First-principles data

AuCrS2 in R-3m, +2% (10-10) biaxial strain, out-of-plane dimension fixed by r2SCAN+rVV10 -> largest single-site spin moment (m_max) 2.923 μB
MnO in Cmc21, biaxially strained by -2% in the (001) plane by TASK -> largest single-site spin moment (m_max) 4.474 μB; vs observed: unstrained MnO (Fm-3m): ordered moment = 4.79 μB (for Mn)
CdMn2TiO6 in R3 by LAK -> largest single-site spin moment (m_max) 4.434 μB
Al2CrN3 in C2/m by HSE -> largest single-site spin moment (m_max) 2.571 μB